DFT results

orthorhombic NiGdO3(100) surface, 10.9 Å film; PBEsol; magnetization M 1.40 Bohr magnetons per atom
GaAg2Y8, (100)-oriented film, about 8 Å thick (on the ordered crystal's own axes), with Cu for the outermost Ag; mBEEF; workfunction 3.14 eV
TiNb10 (C2/m); PBEsol; density of electronic states g(E) within roughly 0.4 eV on either side of the Fermi level 1.445 states/eV per atom; shear modulus (VRH average) 25.84 GPa; VRH Young's modulus 73.87 GPa; VRH Poisson's ratio 0.429; longitudinal acoustic velocity (polycrystalline average) 4.968 km/s; aggregate shear-wave velocity V_S 1.747 km/s
tetragonal In2Ni2Co2ZrHf (P-4m2); PBEsol+DMFT; highest long-lived on-site d-electron moment in the paramagnetic (PM) phase 0.678 μB; largest instantaneous d-shell magnetic moment 1.515 μB; mass enhancement m*/m 1.958
TaAu5 (C2/m), (110) surface, 11.1 Å film; r2SCAN; mean distance to the closest neighbouring atom 2.736 angstrom; vertical distance between the film's topmost and bottommost nuclei 10.19 angstrom; minimum distance between any two atoms 2.649 angstrom
rhombohedral Au6PdBa2Si (R-3m); BEEF-vdW (remark: doubtful: it includes the strain energy of another functional's geometry); enthalpy of formation -0.51 eV/atom
MgGaAlO4 (Cm), neutral Mg-on-Ga antisite, 28-atom cell; HSE06; calculated maximum gap around the Fermi energy 4.926 eV; calculated occupied-unoccupied gap 0.227 eV; total spin moment m_s of the cell 1 μB; highest spin magnetic moment among all atomic sites 0.452 μB
monoclinic Al4InP3Sb2 (Cm); LDA; calculated maximum gap around the Fermi energy 0.936 eV; calculated occupied-unoccupied gap 0.936 eV